## monoclinic LiYO₂, ε_biax = +2.4% in the (001) plane
vdW-DF-cx results
me*: 0.47 m_e

## magnesium cadmium zinc oxide (Mg₂CdZn₂O₅) (R3m), +2% [112̄0] uniaxial strain
DFT (LDA) results
me*: 0.21 m_e

## InGaSeTe, sheet, +1.2% biaxial strain in its plane
DFT-PBE results
me*: 0.16 m_e

## Pb5S3Te2 (R-3m), +1.6% biaxial strain in the (0001) plane
DFT-PBE results
me*: 0.13 m_e

## Mg3CdF8 (Cmmm)
DFT-PBEsol results
me*: 0.56 m_e

## Mg4SnSiO8 (F-43m)
LAK results
me*: 0.36 m_e

## magnesium metasilicate (Cm)
DFT-PBEsol results
me*: 0.39 m_e

## Ti₃GeO₈ (Cm), ε_biax = +1.5% in the (100) plane
DFT-PBEsol results
me*: 0.83 m_e

## ZrSiC₂ (P6₃mc), (0001)-plane biaxial strain: -3%, cell clamped out of plane
DFT-PBEsol results
me*: 0.42 m_e

## zirconium nitride bromide, two-dimensional structure, isotropic in-plane strain of -1%
DFT-PBEsol results
me*: 0.57 m_e

## RbPb₂PBr₂ (P6̄m2)
WC results
remark: doubtful: the gap is so narrow that the bands may be inverted
me*: 0.16 m_e

## GaBN₂ (R3m), 5 GPa
MS2 results
me*: 0.44 m_e

## CdIn₂SiO₆ (I4/m)
DFT-r2SCAN results
me*: 0.31 m_e

## scandium copper indium oxide (ScCu₂InO₄) (P3̄m1), (0001)-plane biaxial strain: -3%, cell clamped out of plane
DFT-PBE results
me*: 0.49 m_e

## HfZrGe₂O₈ (I4̄)
DFT-r2SCAN results
me*: 0.95 m_e

## HfSiO4 (P21/m), on the lattice of HfTiO4
DFT-r2SCAN results
me*: 0.75 m_e

## strontium titanium tin oxide (Sr₂TiSnO₆) (P4/mmm), 2 GPa
PBE+U results
remark: doubtful: the k-points may have missed a band edge, or a crossing of bands
me*: 0.47 m_e

## Sc₂In₂AlBN₆ (Cm)
DFT-PBE results
me*: 0.24 m_e

## K2NiF4-type Sr₂MnO₄, +2% [110] uniaxial strain
DFT-r2SCAN results
remark: doubtful
me*: 0.38 m_e

## hafnium zirconium oxide (HfZr₃O₈) (I4̄2m)
DFT-PBE results
me*: 0.84 m_e

## Al3V3N8 (Pm), +1.5% biaxial strain in the (100) plane
DFT-PBEsol results
remark: doubtful
me*: 1.29 m_e

## calcium cadmium fluoride (CaCdF₄) (P4/mmm), ε_biax = -1.6% in the (100) plane
MS2 results
me*: 0.50 m_e

## CdSn3O4 (P4mm), on the lattice of MgSn3O4
DFT (LDA) results
remark: doubtful: the gap is so narrow that the bands may be inverted
me*: 0.83 m_e

## K2Si2O5 (I41/a), -1% biaxial strain in the (110) plane
DFT-PBEsol results
me*: 0.52 m_e

## alpha-quartz silica, ε_biax = +1% in the (0001) plane
DFT (LDA) results
me*: 0.50 m_e
measured: SiO2 (amorphous): electron mass = 0.5 m_e (film, tunnelling effective mass, thermally grown thin oxide, Fowler-Nordheim tunnelling)

## ZrPtS₂Se₂, two-dimensional structure, uniaxial Δa/a0 = +4.5%, with a the shortest lattice vector
DFT-PBEsol results
me*: 0.44 m_e

## hafnium tin oxide (HfSn₃O₈) (I4̄2m), 7.5 GPa
optB88-vdW results
me*: 0.25 m_e

## W₄S₅Te₃ (Pm), 4 GPa
PBE+D3(BJ) results
me*: 0.43 m_e

## magnesium zinc oxide (MgZn₂O₃) (Cm), (010)-plane biaxial strain: +2%, cell clamped out of plane
DFT-PBE results
me*: 0.21 m_e

## RbAgIn2Br8 (P-1), at 2 GPa
DFT-PBE results
me*: 0.36 m_e

## Sn₃TiS₄Se₄ (P3̄m1)
GLLB-SC results
remark: doubtful
me*: 0.67 m_e

## TiGeSi₂O₈ (P3m1), 10 GPa
DFT-r2SCAN results
remark: doubtful
me*: 5.50 m_e